Calculated properties

compound  space group  system  functional  remark  electron affinity [eV]  lab value
baddeleyite-type TaNO  -  (010) slab, t_film = 7.6 Å  r2SCAN+D3(BJ)-ATM  -  2.26  -
GaAlIn10Te12  -  free-standing 2D crystal  AM05  doubtful  3.74  -
ordered Hf0.5Zr0.5S2  C2/m, no. 12  free-standing 2D crystal, 3-layer stack  optB88-vdW  -  5.69  -
layered CoLiO2  R-3m, no. 166  (11-20) slab, t_film = 8.5 Å  r²SCAN  -  4.43  -
Si3Ge2Sn  Imm2, no. 44  (100) slab, d_slab = 8.1 Å, hydrogen termination  HSE06  -  3.33  -
beta-GeTe  -  (100) slab, t_film = 18.0 Å  PBEsol  -  3.86  GeTe (R3m): electron affinity 4.2 eV (2e+20 carriers per cm³, from Al-Al2O3-GeTe junction, tunnelling)
Pb4SnTe5  R-3m  (11-20) surface, 4.5 Å film  PBEsol  -  3.71  -
Ge2N2O  Imm2  (110) surface, 5.9 Å film  HSE06@PBE  -  4.75  -
SrCa2F6  P-3m1  (10-10) surface, 13.6 Å film  PW91  -  0.60  -
Ge2PBr  -  neutral P-on-Br antisite (PBr) in a sheet, +2% in-plane biaxial strain, 32-atom supercell  HSE06@PBE  doubtful  4.59  -
MgO  -  (10-10) thin film, ca. 12 Å thick  r²SCAN  -  1.76  -
w-AlN  -  (10-10) slab, t_film = 10.8 Å  r²SCAN  -  2.62  AlN (wurtzite, P63mc): electron affinity 1.9 eV (298 K)
orthorhombic tridymite (SiO2)  C2221, no. 20  (110) slab, t_film = 4.4 Å  PBE  -  2.88  SiO2 (phase not stated): electron affinity 0.9 eV
wurtzite ZnS  -  (10-10) slab, t_film = 6.6 Å  PBE  -  3.52  ZnS (phase not stated): electron affinity 3.82 eV (300 K)
InCuSTe  R3m, no. 160  (11-20) slab, t_film = 4.2 Å  rSCAN  -  3.91  -
B1 PbS  -  (001) slab, t_film = 14.8 Å  HSE06  -  3.32  PbS (Fm-3m): electron affinity 4.6 eV (300 K)